cubic PdAl$_2$ (space group Fm$\bar{3}$m, no. 225) by r2SCAN => average imaginary part of the interband relative permittivity (800–2500 nm) 15
tetragonal Cu$_3$Ag (space group P4/nmm, no. 129) by r2SCAN => average imaginary part of the interband relative permittivity (800–2500 nm) 6.7
ScPd2Pt5 (space group I4/mmm) by r2SCAN => average imaginary part of the interband relative permittivity (800–2500 nm) 61
FeCoGa2 (space group I4/mmm) by r2SCAN => average imaginary part of the interband relative permittivity (800–2500 nm) 29
ZrAgSn (space group Pnma) by r2SCAN => average imaginary part of the interband relative permittivity (800–2500 nm) 28
hexagonal BaPt (space group P6$_3$/mmc, no. 194) by r2SCAN => average imaginary part of the interband relative permittivity (800–2500 nm) 19
tetragonal La$_2$NiPt$_3$Si$_4$ (space group P$\bar{4}$m2, no. 115) by r2SCAN => average imaginary part of the interband relative permittivity (800–2500 nm) 31
orthorhombic Sc$_2$InB$_2$ (space group Cmmm, no. 65) by r2SCAN => average imaginary part of the interband relative permittivity (800–2500 nm) 21
tetragonal Sc$_2$Au$_3$ (space group I4/mmm, no. 139) by r2SCAN => average imaginary part of the interband relative permittivity (800–2500 nm) 25
La3RuGa3Ge2 (space group P-62m) by r2SCAN => average imaginary part of the interband relative permittivity (800–2500 nm) 20
orthorhombic ScPt$_2$Ga (space group Cmcm, no. 63) by r2SCAN => average imaginary part of the interband relative permittivity (800–2500 nm) 24
hexagonal YZrIr (space group P$\bar{6}$2m, no. 189) by r2SCAN => average imaginary part of the interband relative permittivity (800–2500 nm) 27
Zr2GeSi (space group P21/m) by r2SCAN => average imaginary part of the interband relative permittivity (800–2500 nm) 36
hexagonal CaNi$_3$B$_2$ (space group P6$_4$22, no. 181) by r2SCAN => average imaginary part of the interband relative permittivity (800–2500 nm) 39
orthorhombic Ti$_6$IrC$_4$ (space group Cmcm, no. 63) by r2SCAN => average imaginary part of the interband relative permittivity (800–2500 nm) 42
tetragonal Sr$_2$Ag$_3$InSb$_4$ (space group P$\bar{4}$m2, no. 115) by r2SCAN+rVV10 => average imaginary part of the interband relative permittivity (800–2500 nm) 8.5